| Compound | Space group | Method | Median optical transition energy [eV] |
|---|---|---|---|
| CsMgZn<sub>3</sub>As<sub>3</sub> | Pmm2 | DFT-PBEsol | 3.404 |